[DFT (PBEsol)] rubidium silver bismuth chloride(100) surface (I4/m, #87), d_slab = 3.7 Å: EA = 5.27 eV
[HSE06 hybrid DFT] Sr₃SeTe₂(010) surface (Immm, #71), d_slab = 13.0 Å: EA = 2.24 eV
[r2SCAN meta-GGA] YSeO₃F(001) surface (P2₁/c, #14), d_slab = 7.0 Å: EA = 1.75 eV
[r2SCAN meta-GGA] Pb5Se2Te3 (Immm), (100) surface, 6.7 Å film (remark: doubtful: the cells may differ in a second way, such as a distortion that only some of them made, so their differences needn't come from the stated change): EA = 4.11 eV
[TASK] Pt₃TeS₄Se, sheet (remark: doubtful): EA = 3.57 eV
[r2SCAN meta-GGA] Cs₂PoCl₂Br₄(101) surface (I4/mmm, #139), d_slab = 6.3 Å: EA = 3.38 eV
[DFT (PBEsol)] B₄P₃As(11-20) surface (P3m1, #156), d_slab = 6.5 Å: EA = 4.38 eV
[HISS] K₂LiGaAs₂(110) surface (Cmce, #64), d_slab = 4.8 Å: EA = 1.74 eV
[r2SCAN meta-GGA] thallium hexachloroplatinate(111) surface (Fm-3m, #225), d_slab = 16.8 Å: EA = 5.14 eV
[r²SCAN+rVV10] Mo2S3Te, sheet (remark: doubtful): EA = 4.77 eV
[DFT (PBEsol)] KAuCl2 (P63/mmc), (11-20) surface, 12.4 Å film: EA = 2.46 eV
[rev-vdW-DF2] InGaS₃ (Cmc2₁, #36), sheet, thickness 1 layer: EA = 4.95 eV